Compound	Space group	System	Functional	Remark	Result
Sn2Zn3Pt3	Pmm2, No. 25	-2.4% uniaxial strain along [100]	DFT (PBEsol)	doubtful	c 5.951 Å; d_max from Sn to its first coordination shell 3.403 Å
Mo3WS8	Cm, No. 8	+2% uniaxial strain along [010], other dimensions held	GFN1-xTB (tight binding)	doubtful: it relaxed to a cell whose proportions differ from the given one's by over 8%	calculated smallest valence-to-conduction band gap at the same k-point 1.437 eV
SiF4	I4/mmm	at 2 GPa	HSE06@PBE	-	calculated band-gap energy 9.08 eV
TaBaS3	P6_3/mmc, No. 194	-	PET-OMat-S (machine-learned potential)	-	ΔEf -1.51 eV atom⁻¹
YNaSeTe	R3m, No. 160	-	PET-MAD-S 1.6 (machine-learned potential)	-	volume per atom 28.4 Å^3/atom
GeSi9	I-4, No. 82	-	PET-OMat-S (machine-learned potential)	-	minimum optical phonon frequency ω_min at the Γ point (imaginary modes negative) 153.5 cm-1
HgCdSSe	R3m, No. 160	at 1 GPa	Stillinger-Weber (force field)	-	minimum optical phonon frequency ω_min at the Γ point (imaginary modes negative) 68.17 cm-1
Re7Cr3	P3m1, No. 156	-	DFT (PBEsol)	-	ΔEf 0.17 eV atom⁻¹